First-principles data

## TiSi(210) surface reaction SiCl3I* → SiCl3* + I* (Si-terminated slab, cell edges b < c < a)
r2SCAN+rVV10//rev-vdW-DF2 results
remark: not checked against measurements
reaction energy relative to isolated adsorbed species, without coadsorbate interactions: -1.61 eV

## surface reaction Al(CH3)2Cl* + TiBr4* ⟶ Al(CH3)2BrCl* + TiBr3* on the Al-terminated Al3Ti(110) slab
r2SCAN+rVV10//rev-vdW-DF2 results
remark: this method puts whole depositions too far uphill; an adsorbate has partly split; may include the slab's own magnetism; the program warned about an electronic state
reaction energy relative to isolated adsorbed species, without coadsorbate interactions: 0.09 eV

## reaction CoCp(CO)2* + O* → Co(cyclo[CCHCHCHCH])(CO)2* + OH* on Co(0001)
RPBE//rev-vdW-DF2 results
remark: this method puts whole depositions too far uphill
reaction energy relative to isolated adsorbed species, without coadsorbate interactions: 0.71 eV

## reaction Rh(hfac)(CO)2* → Rh(hfac)(CO)* + CO* on Rh(111), hfac: hexafluoroacetylacetonate
r2SCAN+rVV10//rev-vdW-DF2 results
remark: this method puts whole depositions too far uphill; the slab's lower magnetic state isn't used
reaction energy relative to isolated adsorbed species, without coadsorbate interactions: 0.20 eV